tetragonal Ca$_5$In$_4$Zn (space group P4/mmm) by PET-OMat-S (machine-learned potential) (remark: doubtful: it relaxed to a cell whose proportions differ from the given one's by over 8%) => elastic constant C44 34.59 GPa, Poisson's ratio (Hill average) 0.268, longitudinal speed of sound in a polycrystal 3.614 km/s, transverse speed of sound in a polycrystal 2.035 km/s, elastic Debye temperature 222.1 K
rhombohedral Co$_2$NiRu (space group R3m) by HSE06 (remark: doubtful: the run may have ended in a false, metastable or unconverged electronic or spin state) => density of states within about 0.2 eV of the Fermi level 0.428 states/eV per atom, spin polarisation near the Fermi level -38.46 %, largest spin moment on one atom 2.098 μB
Nb6VPd (space group I4/mmm), (100) surface, 4.6 Å film by HSE06 => work function 4.2 eV
cubic rhenium trioxide (space group Pm-3m), phosphorus atom occupying an oxygen lattice site (P$_{O}$), 1 in 24 by HSE06 => density of states within about 0.4 eV of the Fermi level 0.208 states/eV per atom
monoclinic Se$_3$Te$_3$TiZr$_2$ (space group Cm) by MS0 => density of states within about 0.2 eV of the Fermi level 0.174 states/eV per atom
orthorhombic Cd$_2$SeTe(010) surface (space group Pmc2$_1$), 7.7 Å film by BLYP (remark: doubtful: it includes the strain energy of another functional's geometry) => surface energy 0.1 J/m²
orthorhombic GaTi$_3$(100) surface (space group Pmmn), 9.2 Å film by TM => work function 4.4 eV
monoclinic HgTe$_2$Zn (space group P2), lithium atom occupying a zinc lattice site (Li$_{Zn}$) (site 2 of 2), 1 in 6 by r2SCAN+D3(BJ)-ATM => substitution energy -0.3 eV
tetragonal AsScSr (space group P4/nmm) by LDA => computed band gap 0.0 eV
orthorhombic AgCu$_2$GaS$_4$ (space group Pmn2$_1$), neutral vacant gallium site (Va$_{Ga}$), 32-atom cell by optB88-vdW => density of states within about 0.4 eV of the Fermi level 0.662 states/eV per atom
triclinic Cd$_4$FeOSe$_3$Te (space group P1) by PBEsol => formation energy -0.4 eV per atom
hexagonal AlB$_{10}$Ta$_4$ (space group P6/mmm), niobium atom occupying a tantalum lattice site (Nb$_{Ta}$) (site 1 of 2), 25% Nb by WC => density of states within about 0.4 eV of the Fermi level 0.261 states/eV per atom